At the r2SCAN+rVV10 level, NH3 adsorbed on fluorinated rutile TiO2(110), with 5.2 terminal F and 5.2 bridging F per nm² (coverage 0.87 per nm², intact) (remark: the surface is metastable, as it has a lower form) shows a Q_Bader(adsorbate), net of 0.23 e and an adsorption-induced vacuum level shift of -0.90 eV.
At the rev-vdW-DF2 level, CH2CH adsorbed on Rh(111) precovered with 4.0 C per nm² (1.01 nm² cell) shows an adsorbate net charge from Bader charge analysis of -0.11 e, a Δφ on adsorption of -0.43 eV and a highest harmonic vibrational frequency of the adsorbate of 2997 cm^-1.
According to r2SCAN+rVV10, SiF₄ adsorption on TiN(111) carrying a complete O overlayer in the positions of the next N plane (intact molecule, surface coverage 1.08 nm^-2) (remark: an idealized termination) has a Q_Bader(adsorbate), net of -0.02 e and a ΔΦ of 0.05 eV.
According to r2SCAN+rVV10, N2 adsorbed on bare C54-TiSi2(001) (coverage 0.64 per nm², intact) (remark: the thin slab distorts; the surface is metastable, as it has a lower form; a bond of the surface opens) has a Q_Bader(adsorbate), net of -2.61 e and a ΔΦ of 0.12 eV.
According to r2SCAN+rVV10, adsorbed aniline on the bare (110) surface of tungsten (intact molecule, surface coverage 0.88 nm^-2) has a Q_Bader(adsorbate), net of -1.12 e and a ΔΦ of -1.30 eV.
At the rev-vdW-DF2 level, SiFCH₃* on mixed Ru/Si-terminated RuSi(110) (CsCl structure) shows an adsorbate net charge from Bader charge analysis of 0.29 e, an adsorbate-induced work function change, one adsorbate per 0.97 nm² of -0.07 eV and a highest harmonic vibrational frequency of the adsorbate of 3026 cm^-1.
According to rev-vdW-DF2, Mo(HN(CH3)2)(NH2) adsorbed on Mo/N-terminated β-Mo2N(001) has an adsorbate net charge from Bader charge analysis of 0.07 e, an adsorbate-induced work function change, one adsorbate per 1.08 nm² of -1.16 eV and a highest harmonic vibrational frequency of the adsorbate of 3393 cm^-1.
According to rev-vdW-DF2, the BH adsorbate on Mo(111) has an adsorbate net charge from Bader charge analysis of -0.73 e, an adsorbate-induced work function change, one adsorbate per 1.2 nm² of 0.01 eV and a highest harmonic vibrational frequency of the adsorbate of 2453 cm^-1.